Computed values

amorphous HfO2 with 6.7 OH/nm², reaction SiMe2(nOct)(NMe2) → SiMe2(nOct)* + NMe2* (SiMe2(nOct)(NMe2) = (dimethylamino)dimethyl(octyl)silane), 2.39 nm² cell
functional: optB88-vdW//r2SCAN+rVV10
remark: r2SCAN+rVV10 missed its lab check on barriers; one patch of a glass that a learned potential made
transition-state level, with the zero of energy at the separated reactants: -0.52 eV

clean (100) surface of TiN, reaction [C2H5S]* + Mo(CO)6 → [C2H5S]Mo(CO)5* + CO at a full inhibitor layer of diethyl sulfide (bound by Et2S → C2H5S* + C2H5*; 2.2 per nm²), less one molecule per cell,, 1.78 nm² cell, gas at 10 Pa
functional: transition-state theory on r2SCAN+rVV10
remark: not checked against measurements; an unconfirmed saddle; with estimated vibrations
Arrhenius parameter E_a for the rate constant from the adsorbed state at 250 °C: 1.31 eV
log10(ν / s⁻¹) of the reaction out of the adsorbed state at 250 °C: 13.1
log10 of the rate constant from the adsorbed state in s⁻¹ at 250 °C: 0.5
log10 of the backward rate constant (s⁻¹) at 250 °C: 6.4
base-10 logarithm of the reactive sticking coefficient, 250 °C: -6.5

SiO2(101) (α-cristobalite, 4.9 surface Cl/nm²), reaction MoCl5 → MoCl4(Cl)* + Cl* (in which the surface's Si-Cl bond parts, with what it took from the surface in brackets), 1.63 nm² cell, gas at 10 Pa
functional: transition-state theory on HSE06-D3(BJ)//r2SCAN+rVV10
remark: r2SCAN+rVV10 missed its lab check on sticking probabilities; the product can fall back, so it assumes a further step that takes 1 s
base-10 logarithm of the per-site net rate in s⁻¹ at 150 °C, assuming no competing reactions: -13.2
base-10 logarithm of the per-site net rate in s⁻¹ at 250 °C, assuming no competing reactions: -11.0
base-10 logarithm of the per-site net rate in s⁻¹ at 350 °C, assuming no competing reactions: -9.6
base-10 logarithm of the per-site net rate in s⁻¹ at 450 °C, assuming no competing reactions: -9.6

bare W(110), tetrakis(dimethylamido)hafnium adsorbed on a full inhibitor layer of phenylphosphonic acid (bound by PhPO3H2 → PC6H6O3* + ½ H2; 2.0 per nm²), less one molecule per cell,, 1.48 nm² cell, gas at 10 Pa
functional: transition-state theory on rev-vdW-DF2//r2SCAN+rVV10
remark: not checked against measurements; with estimated vibrations
lg θ_eq for molecular adsorption at 250 °C, with no reactions considered: -0.2

bare Cu(111), reaction [C5H7O2]* + Ru(chd)(CO)3 → [C5H7O2]Ru(chd)(CO)2* + CO (Ru(chd)(CO)3 = tricarbonyl(1,3-cyclohexadiene)ruthenium) at a full inhibitor layer of acetylacetone (enol) (bound by Hacac → C5H7O2* + ½ H2; 2.7 per nm²), less one molecule per cell,, 1.48 nm² cell
functional: rev-vdW-DF2//r2SCAN+rVV10
remark: not checked against measurements; from a constrained structure, not a true saddle
transition-state level, with the zero of energy at the separated reactants: 0.26 eV
barrier height measured from the adsorbed state: 1.03 eV